* SiH2(NHtBu)2 adsorbed on hydroxylated bixbyite Y2O3(111), with 3.1 bridging OH per nm², non-dissociative adsorption, θ = 0.52 nm⁻²: r²SCAN+rVV10 shortest adsorbate–surface N–Y distance 2.60 Å, shortest adsorbate–surface H–Y distance 2.37 Å, shortest adsorbate–surface Si–O distance 1.70 Å, largest Δr(Si–N) upon adsorption 0.118 Å, largest Δr(Si–H) upon adsorption 0.109 Å, largest Δr(C–N) upon adsorption 0.020 Å